Compound	System	Theory	Remark	Initial-state ΔBE(Ga 1s) vs. the Ga mean in the defect-free film [eV]	Initial-state contribution to the Ga 1s binding energy shift, referenced to the same atom with no defect present [eV]
a-GaZnO (Ga:Zn = 1:1)	Ga atom (bonded to 5 O; 3.69 Å from the defect) at interstitial H (charge -1; as H on metal; nearest metals Zn at 1.7 Å, Zn at 1.7 Å, Ga at 3.1 Å, Ga at 3.2 Å and Ga at 3.4 Å)	r2SCAN meta-GGA	not checked against measurements; a learned potential made the glass; usually not the lowest form at this charge; without the cell's charged background, about 0.2 eV higher per unit of positive charge; with the core hole its sign may differ	0.03	-0.14
a-InGaO (In:Ga = 1:5)	Ga atom (bonded to 5 O; to 4 O without the defect; 3.76 Å from the defect) at an O vacancy with two H 4.0 and 5.8 Å away (charge +2; as one H on metal and a hydroxyl; the missing O was bonded to 3 Ga; the metals nearest to the vacant site are Ga at 2.1 Å, Ga at 2.2 Å, Ga at 2.6 Å, Ga at 2.8 Å and Ga at 3.0 Å)	r2SCAN meta-GGA	not checked against measurements; a learned potential made the glass; includes a lasting rearrangement of the glass; without the cell's charged background, about 0.2 eV higher per unit of positive charge; with the core hole its sign may differ	-0.08	-0.06
amorphous Ga-Zn oxide (Ga:Zn = 5:1)	Ga atom (bonded to 4 O; 3.94 Å from the defect) at interstitial H (charge -1; as H on metal; nearest metals Zn at 1.7 Å, Ga at 1.7 Å, Zn at 2.5 Å, Ga at 2.9 Å and Ga at 3.1 Å)	r2SCAN meta-GGA	not checked against measurements; a learned potential made the glass; usually not the lowest form at this charge; without the cell's charged background, about 0.2 eV higher per unit of positive charge; with the core hole its sign may differ	0.10	0.03
a-InGaO (In:Ga = 1:2)	Ga atom (bonded to 5 O; 3.49 Å from the defect) at an O vacancy holding one H (charge +1; as H on metal; the missing O was bonded to 2 In and 1 Ga; nearest metals Ga at 1.7 Å, In at 2.1 Å, In at 2.3 Å, Ga at 3.4 Å and Ga at 3.5 Å)	r2SCAN meta-GGA	not checked against measurements; a learned potential made the glass; without the cell's charged background, about 0.2 eV higher per unit of positive charge; with the core hole its sign may differ	0.25	0.19
In-Ga-Zn oxide (amorphous, 1:2:1 metal atomic ratio)	Ga atom (bonded to 4 O; to 5 O without the defect; 2.51 Å from the defect) at an O vacancy holding one H (charge -1; as H on metal; the missing O was bonded to 2 In, 1 Ga and 1 Zn; nearest metals Zn at 1.9 Å, In at 2.3 Å, In at 2.3 Å, Ga at 2.5 Å and In at 3.4 Å)	r2SCAN meta-GGA	not checked against measurements; a learned potential made the glass; it may ionize in a larger cell; metals trap two of the electrons, and in HSE06 such forms are almost never as stable as charge +1; without the cell's charged background, about 0.2 eV higher per unit of positive charge; with the core hole its sign may differ	-0.34	-0.16
amorphous In-Ga-Zn oxide (In:Ga:Zn = 1:3:6)	Ga atom (bonded to 4 O; 3.08 Å from the defect) at interstitial H (charge -1; as a hydroxyl; nearest metals Zn at 2.4 Å, Zn at 2.4 Å, Ga at 2.6 Å, In at 2.7 Å and Ga at 3.0 Å)	r2SCAN meta-GGA	not checked against measurements; a learned potential made the glass; metals trap two of the electrons, and in HSE06 such forms are almost never as stable as charge +1; includes a lasting rearrangement of the glass; without the cell's charged background, about 0.2 eV higher per unit of positive charge; with the core hole its sign may differ	0.14	-0.18
amorphous In-Ga oxide (In:Ga = 2:1)	Ga atom (bonded to 4 O; 3.77 Å from the defect) at interstitial H (charge +1; as a hydroxyl; nearest metals In at 2.6 Å, In at 2.8 Å, In at 2.8 Å, Ga at 3.3 Å and In at 3.6 Å)	r2SCAN meta-GGA	not checked against measurements; a learned potential made the glass; without the cell's charged background, about 0.2 eV higher per unit of positive charge; with the core hole its sign may differ	0.17	-0.23
amorphous form of Ga$_{2}$O$_{3}$	Ga atom (bonded to 4 O; 2.99 Å from the defect) at an O vacancy with one H 2.3 Å away (charge -1; as H on metal; the missing O was bonded to 3 Ga; the metals nearest to the vacant site are Ga at 1.0 Å, Ga at 1.7 Å, Ga at 3.0 Å, Ga at 3.5 Å and Ga at 3.6 Å)	r2SCAN meta-GGA	not checked against measurements; a learned potential made the glass; metals trap two of the electrons; includes a lasting rearrangement of the glass; without the cell's charged background, about 0.2 eV higher per unit of positive charge; with the core hole its sign may differ	-0.13	-0.23
In-Ga-Zn oxide (amorphous, 2:3:1 metal atomic ratio)	Ga atom (bonded to 4 O; 3.06 Å from the defect) at interstitial H (charge -1; as H on metal; nearest metals Ga at 1.7 Å, Zn at 1.8 Å, Ga at 2.7 Å, Ga at 3.1 Å and In at 3.2 Å)	r2SCAN meta-GGA	not checked against measurements; a learned potential made the glass; usually not the lowest form at this charge; without the cell's charged background, about 0.2 eV higher per unit of positive charge; with the core hole its sign may differ	-0.20	0.00
In-Ga-Zn oxide (amorphous, 1:3:2 metal atomic ratio)	Ga atom (bonded to 4 O; 3.88 Å from the defect) at interstitial H (charge +1; as a hydroxyl; nearest metals Ga at 2.3 Å, Ga at 2.4 Å, Zn at 2.5 Å, Zn at 2.9 Å and Ga at 3.1 Å)	r2SCAN meta-GGA	not checked against measurements; a learned potential made the glass; includes a lasting rearrangement of the glass; without the cell's charged background, about 0.2 eV higher per unit of positive charge; with the core hole its sign may differ	-0.11	-0.02
In-Ga-Zn oxide (amorphous, 3:2:1 metal atomic ratio)	Ga atom (with a share of the trapped electrons; neighbours O at 1.84, 1.93 and 2.01 Å; nearest metal Zn at 2.39 Å; 1.67 Å from the defect) at an O vacancy with one H 3.5 Å away (charge -1; as H on metal; the missing O was bonded to 1 Ga and 3 Zn; the metals nearest to the vacant site are Zn at 1.5 Å, Ga at 1.7 Å, Zn at 2.0 Å, In at 3.3 Å and Ga at 3.5 Å)	r2SCAN meta-GGA	not checked against measurements; a learned potential made the glass; metals trap two of the electrons, and in HSE06 such forms are almost never as stable as charge +1; without the cell's charged background, about 0.2 eV higher per unit of positive charge; with the core hole its sign may differ	0.12	0.14
a-GaZnO (Ga:Zn = 1:5)	Ga atom (bonded to 5 O; to 4 O without the defect; 3.44 Å from the defect) at an O vacancy holding two H (charge 0; as two H on metals; the missing O was bonded to 2 Ga and 1 Zn; nearest metals Ga at 1.8 Å, Zn at 2.0 Å, Ga at 2.8 Å, Zn at 3.2 Å and Zn at 3.3 Å)	r2SCAN meta-GGA	not checked against measurements; a learned potential made the glass; includes a lasting rearrangement of the glass; with the core hole its sign may differ	0.46	0.44
amorphous In-Ga-Zn oxide (In:Ga:Zn = 1:4:1)	Ga atom (bonded to 5 O; 3.88 Å from the defect) at an O vacancy holding one H (charge +1; as H on metal; the missing O was bonded to 1 In, 1 Ga and 2 Zn; nearest metals Zn at 1.9 Å, Zn at 1.9 Å, In at 2.2 Å, Ga at 2.5 Å and Ga at 3.6 Å)	r2SCAN meta-GGA	not checked against measurements; a learned potential made the glass; without the cell's charged background, about 0.2 eV higher per unit of positive charge; with the core hole its sign may differ	0.27	0.14
a-GaZnO (Ga:Zn = 2:1)	Ga atom (bonded to 4 O; 2.99 Å from the defect) at interstitial H (charge -1; as a hydroxyl; nearest metals Ga at 2.5 Å, Zn at 2.5 Å, Zn at 2.5 Å, Ga at 3.0 Å and Ga at 3.0 Å)	r2SCAN meta-GGA	not checked against measurements; a learned potential made the glass; metals trap two of the electrons; includes a lasting rearrangement of the glass; without the cell's charged background, about 0.2 eV higher per unit of positive charge; with the core hole its sign may differ	-0.32	0.03
a-InGaO (In:Ga = 1:1)	Ga atom (bonded to 5 O; 3.00 Å from the defect) at an O vacancy with one H 2.6 Å away (charge -1; as H on metal; the missing O was bonded to 2 In and 1 Ga; the metals nearest to the vacant site are Ga at 1.6 Å, In at 1.9 Å, In at 2.0 Å, Ga at 3.6 Å and In at 3.7 Å)	r2SCAN meta-GGA	not checked against measurements; a learned potential made the glass; metals trap two of the electrons, and in HSE06 such forms are almost never as stable as charge +1; without the cell's charged background, about 0.2 eV higher per unit of positive charge; with the core hole its sign may differ	-0.37	-0.07
In-Ga-Zn oxide (amorphous, 3:1:1 metal atomic ratio)	Ga atom (bonded to 4 O; 1.65 Å from the defect) at an O vacancy (charge +2; the missing O was bonded to 2 In and 1 Ga; nearest metals Ga at 1.7 Å, In at 2.1 Å, In at 2.3 Å, In at 3.2 Å and Ga at 3.3 Å)	r2SCAN meta-GGA	not checked against measurements; a learned potential made the glass; without the cell's charged background, about 0.2 eV higher per unit of positive charge; with the core hole its sign may differ	0.38	0.47
In-Ga-Zn oxide (amorphous, 2:1:1 metal atomic ratio)	Ga atom (neighbours O at 1.87, 1.91 and 1.92 Å; H at 1.55 Å; nearest metal In at 3.01 Å; 1.55 Å from the defect) at an O vacancy with one H 2.3 Å away (charge -1; as H on metal; the missing O was bonded to 1 In and 2 Ga; the metals nearest to the vacant site are Ga at 1.7 Å, In at 1.7 Å, Ga at 2.2 Å, Zn at 3.2 Å and In at 3.2 Å)	r2SCAN meta-GGA	not checked against measurements; a learned potential made the glass; it may ionize in a larger cell; metals trap two of the electrons, and in HSE06 such forms are almost never as stable as charge +1; without the cell's charged background, about 0.2 eV higher per unit of positive charge; with the core hole its sign may differ	0.36	0.15
In-Ga-Zn oxide (amorphous, 4:2:3 metal atomic ratio)	Ga atom (bonded to 4 O; 3.92 Å from the defect) at an O vacancy with one H 2.8 Å away (charge -1; as H on metal; the missing O was bonded to 3 In; the metals nearest to the vacant site are In at 1.9 Å, In at 2.0 Å, In at 2.5 Å, In at 3.1 Å and In at 3.2 Å)	r2SCAN meta-GGA	not checked against measurements; a learned potential made the glass; metals trap two of the electrons, and in HSE06 such forms are almost never as stable as charge +1; without the cell's charged background, about 0.2 eV higher per unit of positive charge; with the core hole its sign may differ	0.00	-0.02
amorphous form of InGaZnO$_{4}$	Ga atom (bonded to 4 O; 2.81 Å from the defect) at an O vacancy with one H 4.2 Å away (charge -1; as H on metal; the missing O was bonded to 2 In, 1 Ga and 1 Zn; the metals nearest to the vacant site are In at 1.6 Å, In at 2.0 Å, Zn at 2.2 Å, Ga at 3.3 Å and Ga at 3.4 Å)	r2SCAN meta-GGA	not checked against measurements; a learned potential made the glass; metals trap two of the electrons, and in HSE06 such forms are almost never as stable as charge +1; without the cell's charged background, about 0.2 eV higher per unit of positive charge; with the core hole its sign may differ	0.16	0.09
In-Ga-Zn oxide (amorphous, 1:1:2 metal atomic ratio)	Ga atom (bonded to 4 O; 3.84 Å from the defect) at an O vacancy (charge +2; the missing O was bonded to 4 Zn; nearest metals Zn at 2.2 Å, Zn at 2.5 Å, Zn at 2.6 Å, Ga at 3.3 Å and Ga at 3.6 Å)	r2SCAN meta-GGA	not checked against measurements; a learned potential made the glass; without the cell's charged background, about 0.2 eV higher per unit of positive charge; with the core hole its sign may differ	-0.23	0.04
amorphous In-Ga-Zn oxide (In:Ga:Zn = 3:1:2)	Ga atom (bonded to 4 O; 3.15 Å from the defect) at an O vacancy (charge +2; the missing O was bonded to 2 In and 1 Zn; nearest metals Zn at 2.2 Å, In at 2.6 Å, In at 2.6 Å, Zn at 2.9 Å and In at 3.1 Å)	r2SCAN meta-GGA	not checked against measurements; a learned potential made the glass; without the cell's charged background, about 0.2 eV higher per unit of positive charge; with the core hole its sign may differ	0.08	0.09
In-Ga-Zn oxide (amorphous, 4:1:1 metal atomic ratio)	Ga atom (bonded to 4 O; 3.14 Å from the defect) at interstitial H (charge -1; as H on metal; nearest metals Ga at 1.6 Å, Zn at 1.8 Å, In at 2.5 Å, Zn at 2.7 Å and Ga at 3.1 Å)	r2SCAN meta-GGA	not checked against measurements; a learned potential made the glass; usually not the lowest form at this charge; includes a lasting rearrangement of the glass; without the cell's charged background, about 0.2 eV higher per unit of positive charge; with the core hole its sign may differ	0.09	0.05
amorphous In-Ga-Zn oxide (In:Ga:Zn = 5:1:6)	Ga atom (bonded to 5 O; 3.58 Å from the defect) at an O vacancy with one H 2.5 Å away (charge -1; as H on metal; the missing O was bonded to 3 In; the metals nearest to the vacant site are In at 1.9 Å, In at 2.2 Å, In at 2.4 Å, In at 2.5 Å and Ga at 3.6 Å)	r2SCAN meta-GGA	not checked against measurements; a learned potential made the glass; it may ionize in a larger cell; metals trap two of the electrons, and in HSE06 such forms are almost never as stable as charge +1; includes a lasting rearrangement of the glass; without the cell's charged background, about 0.2 eV higher per unit of positive charge; with the core hole its sign may differ	0.38	0.26